Calculated properties

Sc₂AsSe (space group R3̄m, #166)
functional: r²SCAN
Allen-Dynes logarithmic average frequency ωln calculated with the r2SCAN functional: 21.4 meV
r2SCAN product λ⟨ω²⟩ of EPC constant and mean square phonon frequency: 152 meV²

Mo₂BC (molybdenum boron carbide) (space group Cmcm, #63)
functional: r²SCAN
Allen-Dynes logarithmic average frequency ωln calculated with the r2SCAN functional: 14.7 meV
r2SCAN London penetration depth λL in the clean limit: 57 nm
clean-limit coherence length (r2SCAN): 36 nm
relative spread of the superconducting gap Δk across the Fermi surface in r2SCAN: 160 %
r2SCAN product λ⟨ω²⟩ of EPC constant and mean square phonon frequency: 769 meV²

Nb₂BN (space group Cmcm, #63)
functional: r²SCAN
Allen-Dynes logarithmic average frequency ωln calculated with the r2SCAN functional: 24.7 meV
r2SCAN London penetration depth λL in the clean limit: 52 nm
clean-limit coherence length (r2SCAN): 149 nm
relative spread of the superconducting gap Δk across the Fermi surface in r2SCAN: 233 %
r2SCAN product λ⟨ω²⟩ of EPC constant and mean square phonon frequency: 726 meV²

Sc4NbN5 (space group I4/m)
functional: r²SCAN
Allen-Dynes logarithmic average frequency ωln calculated with the r2SCAN functional: 26.3 meV
r2SCAN London penetration depth λL in the clean limit: 53 nm
clean-limit coherence length (r2SCAN): 82 nm
relative spread of the superconducting gap Δk across the Fermi surface in r2SCAN: 129 %
electron–phonon coupling constant times mean square phonon energy: 1032 meV²

Ru₇B₃ (space group P6₃mc, #186)
functional: r²SCAN
Allen-Dynes logarithmic average frequency ωln calculated with the r2SCAN functional: 19.4 meV
r2SCAN London penetration depth λL in the clean limit: 101 nm
clean-limit coherence length (r2SCAN): 10 nm
relative spread of the superconducting gap Δk across the Fermi surface in r2SCAN: 13 %
r2SCAN product λ⟨ω²⟩ of EPC constant and mean square phonon frequency: 595 meV²

ScTi₂N₃ (space group P3̄m1, #164)
functional: r²SCAN
Allen-Dynes logarithmic average frequency ωln calculated with the r2SCAN functional: 34.4 meV
r2SCAN London penetration depth λL in the clean limit: 48 nm
clean-limit coherence length (r2SCAN): 101 nm
relative spread of the superconducting gap Δk across the Fermi surface in r2SCAN: 40 %
r2SCAN product λ⟨ω²⟩ of EPC constant and mean square phonon frequency: 1081 meV²
superconducting thermodynamic critical field Bc at T = 0 K: 52 mT

Ta₂Co (space group I4/mcm, #140)
functional: r²SCAN
Allen-Dynes logarithmic average frequency ωln calculated with the r2SCAN functional: 14.8 meV
r2SCAN London penetration depth λL in the clean limit: 67 nm
clean-limit coherence length (r2SCAN): 186 nm
relative spread of the superconducting gap Δk across the Fermi surface in r2SCAN: 43 %
r2SCAN product λ⟨ω²⟩ of EPC constant and mean square phonon frequency: 174 meV²

Ti2ZnN (space group P63/mmc)
functional: r²SCAN
Allen-Dynes logarithmic average frequency ωln calculated with the r2SCAN functional: 18.0 meV
intrinsic London penetration depth: 65 nm
clean-limit coherence length (r2SCAN): 469 nm
relative spread of the superconducting gap Δk across the Fermi surface in r2SCAN: 223 %
r2SCAN product λ⟨ω²⟩ of EPC constant and mean square phonon frequency: 414 meV²

BaPd5Ge3 (space group Cmcm)
functional: r²SCAN
Allen-Dynes logarithmic average frequency ωln calculated with the r2SCAN functional: 11.6 meV
r2SCAN London penetration depth λL in the clean limit: 73 nm
clean-limit coherence length (r2SCAN): 1777 nm
r2SCAN product λ⟨ω²⟩ of EPC constant and mean square phonon frequency: 85 meV²

Pt₂Ge (space group I4/mmm, #139)
functional: r²SCAN
Allen-Dynes logarithmic average frequency ωln calculated with the r2SCAN functional: 9.0 meV
r2SCAN product λ⟨ω²⟩ of EPC constant and mean square phonon frequency: 48 meV²

Y₄ThAs₅ (space group I4/m, #87)
functional: r²SCAN
Allen-Dynes logarithmic average frequency ωln calculated with the r2SCAN functional: 18.6 meV
r2SCAN product λ⟨ω²⟩ of EPC constant and mean square phonon frequency: 65 meV²

AuCu3-type YIn₃ (space group Pm3̄m, #221)
functional: r²SCAN
Allen-Dynes logarithmic average frequency ωln calculated with the r2SCAN functional: 11.2 meV
r2SCAN London penetration depth λL in the clean limit: 37 nm
clean-limit coherence length (r2SCAN): 826 nm
r2SCAN product λ⟨ω²⟩ of EPC constant and mean square phonon frequency: 89 meV²